[r²SCAN] Mn segregated to the Ir(111)/Ru(0001) coherent interface, substituting for Ir 3.3 Å from the interface plane, one solute atom per 0.77 nm², matched at 1:1 surface cells, rotated by 0°, Ru strained by 0.5% and 0.5% (remark: not checked against measurements; an idealized interface, with no sites tried inside the Ru): E_seg relative to a substitutional site in bulk Ir (negative if bound) = 0.03 eV
[RPBE] magnesium impurity at the CSL Σ3 (112)[1-10] symmetric tilt boundary in face-centred cubic iridium, one solute atom per 0.72 nm² (remark: the same calculation in r2SCAN missed its lab check): E_seg at the most favorable segregation site, relative to a substitutional site in bulk Ir (negative if bound) = -0.08 eV
[r²SCAN] zirconium at the coincidence-lattice interface of iridium (111) with the oxygen-terminated (0001) face of α-quartz SiO2, one solute atom per 0.83 nm², matched at 13:4 surface cells, rotated by 13.9°, SiO2 strained by -0.4% and -0.4% (remark: not checked against measurements; an idealized interface, with no sites tried inside the SiO2; the partner has distorted; may depend strongly on the coverage): E_seg at the most favorable segregation site, relative to a substitutional site in bulk Ir (negative if bound) = -4.18 eV
[GGA-PBEsol] Co segregant at the N-terminated Ir(111)/WC-type TaN(0001) coincidence interface, one solute atom per 1.02 nm², matched at 16:13 surface cells, rotated by 13.9°, TaN strained by 2.7% and 2.7% (remark: not checked against measurements; an idealized interface, with no sites tried inside the TaN): E_seg at the most favorable segregation site, relative to a substitutional site in bulk Ir (negative if bound) = -0.69 eV